N (Immm, no. 71), at a pressure of 1.5 GPa by HSE06+D3 => mean electron effective mass 1.68 electron masses
Cu2HgSiSeS2Te (Cm, no. 8) by r²SCAN (remark: doubtful) => mean electron effective mass 0.22 electron masses
Li4H16PN3C4O12 (P1, no. 1) by r2SCAN+D3(BJ) => mean electron effective mass 0.74 electron masses
C6FI2N3O6 (C2, no. 5), at a pressure of 1 GPa by r2SCAN+D4 (remark: doubtful) => mean electron effective mass 4.21 electron masses
C5H5NO3S (P21/c, no. 14), at a pressure of 2 GPa by r2SCAN+D3(BJ) => mean electron effective mass 1.85 electron masses
LaY3Ge2Mo2O16 (C2), +3% biaxial strain in the (010) plane, other dimensions held by r²SCAN (remark: doubtful) => mean electron effective mass 3.01 electron masses
Na6Si2O7 (P2/c, no. 13), under biaxial strain of +2% in the (001) plane by r²SCAN => mean electron effective mass 0.49 electron masses
bismuth indium zirconium telluride (Bi3In3ZrTe8) (R-3m, no. 166) by r²SCAN (remark: doubtful: the gap is so narrow that the bands may be inverted) => mean electron effective mass 0.15 electron masses
AuAl2S3I (Cm, no. 8) by vdW-DF-C09 => mean electron effective mass 0.21 electron masses
bismuth telluride (Bi2Te3) (P-3m1, no. 164), under biaxial strain of +2% in the (0001) plane by mBEEF => mean electron effective mass 0.13 electron masses [measured: unstrained Bi2Te3 (tetradymite, R-3m): electron mass 0.58 m_e (density-of-states)]
Sr3Bi2O4Te2 (R-3m, no. 166) by rVV10 => mean electron effective mass 0.48 electron masses
PbCd4Se5 (Imm2) by mBJ => mean electron effective mass 0.59 electron masses
C4H4I2HgN2 (C2/c), on the lattice of C4H4Br2HgN2 by GLLB-SC (remark: doubtful) => mean electron effective mass 1.46 electron masses
PbTiAs2O8 (C2/m) by PBEsol => mean electron effective mass 1.10 electron masses
CaAl2Te4 (I422), +2% biaxial strain in the (110) plane by r²SCAN => mean electron effective mass 0.31 electron masses
SrSbS4 (P-1, no. 2), +3% biaxial (001) strain at constant perpendicular cell length by LDA => mean electron effective mass 0.54 electron masses
C4H12Br6O4Ta2 (P-1, no. 2), at a pressure of 0.5 GPa by HSE06+D3(BJ) (remark: doubtful) => mean electron effective mass 7.12 electron masses
CAl4Br6O (R3m), on the lattice of CAl4Cl6O by rVV10 => mean electron effective mass 0.95 electron masses
InVO4 (I41/a) by SCAN => mean electron effective mass 1.14 electron masses
tantalum rhenium telluride (TaReTe4) (Pmma, no. 51) by LDA => mean electron effective mass 0.49 electron masses
manganese tungsten oxide (Mn3WO6) (R-3, no. 148), -0.5% [11-20] uniaxial strain by PBEsol (remark: not the ground state; doubtful: the gap is so narrow that the bands may be inverted) => mean electron effective mass 1.68 electron masses
silver copper aluminum sulfide (AgCuAl2S4) (I-42m, no. 121), +1.5% biaxial (001) strain at constant perpendicular cell length by PBEsol => mean electron effective mass 0.20 electron masses
MgIn2Se2Te2 (C2, no. 5), under biaxial strain of -2.4% in the (001) plane by LDA => mean electron effective mass 0.12 electron masses
SiP2O6F2 (P-3, no. 147) by LDA => mean electron effective mass 0.98 electron masses